Calculated properties

When the reaction Hf(OiPr)4 → C12H27HfO4* + H* (by C-H scission; Hf(OiPr)4 = tetraisopropoxohafnium) at a full inhibitor layer of acetic acid (bound by AcOH → C2H3O2* + ½ H2; 7.4 per nm²), less one molecule per cell, on W (110), bare (cell footprint 1.48 nm²) is calculated with rev-vdW-DF2//r2SCAN+rVV10 (remark: not checked against measurements), the apparent barrier (transition state vs. separated reactants) is 2.02 eV, the reaction barrier from the adsorbed state is 2.66 eV, the E$_{TS}$(inhibited) − E$_{TS}$(uninhibited), each at its best site is 4.78 eV and the E(adsorbed products) − E(separated reactants) is 1.77 eV.

When the reaction [C11H19O2]* + Mo(CO)6 → [C11H19O2]Mo(CO)5* + CO at a full inhibitor layer of 2,2,6,6-tetramethyl-3,5-heptanedione (enol) (bound by Hthd + OH* → C11H19O2* + H2O; 1.4 per nm²), less one molecule per cell, on amorphous SiO$_{2}$ surface bearing 4.1 OH groups per nm² (cell footprint 1.45 nm²) is calculated with HSE06-D3(BJ)//r2SCAN+rVV10 (remark: not checked against measurements; from a constrained structure, not a true saddle; one patch of a glass that a learned potential made; the slab has a lower form), the apparent barrier (transition state vs. separated reactants) is 1.98 eV and the reaction barrier from the adsorbed state is 2.90 eV.

We ran rev-vdW-DF2//r2SCAN+rVV10 on the reaction Hf(NMe2)4 → Hf(NMe2)3* + NMe2* (Hf(NMe2)4 = tetrakis(dimethylamido)hafnium) at a full inhibitor layer of pivalic acid (bound by tBuCOOH → C5H9O2* + ½ H2; 3.4 per nm²) on bare Cu(111) (1.48 nm² cell) (remark: not checked against measurements; a higher saddle may lie on the way; an unconfirmed saddle; the inhibitors move aside, over an unknown barrier) and found that its apparent barrier (transition state vs. separated reactants) is 2.27 eV and its reaction barrier from the adsorbed state is 2.79 eV.

We ran rev-vdW-DF2//r2SCAN+rVV10 on the reaction O-H* + MoCl5 → O-MoCl4* + HCl at a full inhibitor layer of aniline (bound by aniline + OH* → C6H6N* + H2O; 4.5 per nm²) on amorphous Al$_{2}$O$_{3}$ surface bearing 7.2 OH groups per nm² (cell footprint 1.11 nm²) (remark: not checked against measurements; from a constrained structure, not a true saddle; one patch of a glass that a learned potential made; the slab has a lower form) and found that its apparent barrier (transition state vs. separated reactants) is 3.82 eV, its reaction barrier from the adsorbed state is 4.38 eV and its E$_{TS}$(inhibited) − E$_{TS}$(uninhibited), each at its best site is 4.83 eV.

We ran ωB97M-V//r2SCAN+rVV10 on the reaction O-H* + HfCp(NMe2)3 → O-Hf(C5H5)(NMe2)2* + HNMe2 (HfCp(NMe2)3 = (cyclopentadienyl)tris(dimethylamido)hafnium) at a full inhibitor layer of acetylacetone (enol) (bound by Hacac + OH* → C5H7O2* + H2O; 3.3 per nm²), less one molecule per cell, on amorphous HfO$_{2}$ surface bearing 6.7 OH groups per nm² (cell footprint 1.19 nm²) (remark: not checked against measurements; a surface atom is drawn up, over an unknown barrier; an unconfirmed saddle; one patch of a glass that a learned potential made) and found that its apparent barrier (transition state vs. separated reactants) is 0.84 eV, its reaction barrier from the adsorbed state is 1.67 eV and its E$_{TS}$(inhibited) − E$_{TS}$(uninhibited), each at its best site is 2.65 eV.

When the reaction Si-OH + NH3 → Si-NH2 + H2O of one molecule with one Si-OH bond in amorphous SiO$_{2}$ containing one OH for every six silicon atoms (simulated as Si$_{36}$O$_{75}$H$_{6}$) (single reaction site chosen for low E$_{product}$, 1.62 Å bond, first shell of attacked Si: 4 O, of leaving O: 1 H and 1 Si, θ(Si–O–H) = 114°) is calculated with PBE0-D3(BJ) on r2SCAN+rVV10 geometries (remark: barely checked against measurements; the glass is a bond-switching model; probably about 0.2 eV too low, to judge by coupled cluster on molecules; the highest of 2 saddles), the transition-state energy relative to the gas-phase molecule and pristine glass is 1.16 eV.

When the reaction [C4H9S]* + SiH3(NiPr2) → NiPr2* + [C4H9S]SiH3 (SiH3(NiPr2) = (diisopropylamino)silane) at a full inhibitor layer of butanethiol (bound by BuSH → C4H9S* + ½ H2; 5.7 per nm²), less one molecule per cell, on bare Ru(0001) (1.57 nm² cell) is calculated with r2SCAN+rVV10 (remark: not checked against measurements; from a constrained structure, not a true saddle), the apparent barrier (transition state vs. separated reactants) is 3.00 eV and the reaction barrier from the adsorbed state is 3.54 eV.

We ran rev-vdW-DF2 on r2SCAN+rVV10 geometries on the reaction B-C + H2 → B-H + H-C of one molecule with one B-C bond in amorphous SiBCN with 8% H (modelled as Si28B24N54C8H10) (at one 1.61 Å bond picked as typical, with the attacked B bonded to 2 N and 1 C, and the leaving C to 1 B and 3 Si at angles of 102°, 110° and 132° to the bond) (remark: barely checked against measurements; the glass is a bond-switching model; other bonds change too; this glass's gap and easiest reactions may be those of defects; probably about 0.2 eV too low, to judge by coupled cluster on molecules) and found that its transition-state energy relative to the gas-phase molecule and pristine glass is 2.10 eV and its energy barrier relative to the most stable pre-reaction complex at the bond is 2.29 eV.

We ran RPBE//r2SCAN+rVV10 on the reaction SiH3CH3(g) → SiH2CH3* + H* (dissociative adsorption) at two neighbouring rebonded atoms at a step's foot (bare Si and bare Si) on clean vicinal Si(001)-2×1 with rebonded SB steps (cell cross-section 4.73 nm² parallel to the surface) (remark: r2SCAN+rVV10 missed its lab check on barriers; the steps were kept buckled, though a level form with spins is lower in some methods) and found that its apparent activation energy (TS relative to the separated reactants) is 0.18 eV.

When the reaction Mo(CO)6 → Mo(CO)5* + CO* at a full inhibitor layer of CF3COOH (bound by CF3COOH → C2OF3* + O* + ½ H2; 3.9 per nm²) on Mo (110), bare (cell footprint 1.54 nm²) is calculated with rev-vdW-DF2//r2SCAN+rVV10 (remark: not checked against measurements; from a constrained structure, not a true saddle), the apparent barrier (transition state vs. separated reactants) is 0.91 eV, the reaction barrier from the adsorbed state is 1.39 eV and the E$_{TS}$(inhibited) − E$_{TS}$(uninhibited), each at its best site is 5.54 eV.

We ran r2SCAN on r2SCAN+rVV10 geometries on the reaction Si-N + NH3 → Si-NH2 + H-N of one molecule with one Si-N bond in glassy Hf$_{2}$Si$_{2}$O$_{5}$N$_{2}$ (attack on Si bonded to 2 O and 2 N, at one 1.78 Å bond chosen for a low-energy TS, the leaving N linked to 1 Si and 3 Hf with angles of 98°, 112° and 136° to that bond) (remark: barely checked against measurements; a learned potential made the glass; probably about 0.2 eV too low, to judge by coupled cluster on molecules; the search is unsure in glasses with a metal; the highest of 2 saddles; a higher saddle may lie on the way) and found that its transition-state energy relative to the gas-phase molecule and pristine glass is 0.12 eV.

When the reaction O-H* + Ru(EtCp)2 → O-Ru(EtCp)* + EtCpH (Ru(EtCp)2 = bis(ethylcyclopentadienyl)ruthenium) at a full inhibitor layer of 3-hexyne (bound by hexyne + H* → C6H11*; 2.7 per nm²), less one molecule per cell, on amorphous TiO$_{2}$ surface bearing 4.1 OH groups per nm² (cell footprint 1.46 nm²) is calculated with HSE06-D3(BJ)//r2SCAN+rVV10 (remark: not checked against measurements; an unconfirmed saddle; one patch of a glass that a learned potential made), the apparent barrier (transition state vs. separated reactants) is 1.34 eV, the reaction barrier from the adsorbed state is 2.51 eV and the E$_{TS}$(inhibited) − E$_{TS}$(uninhibited), each at its best site is 1.00 eV.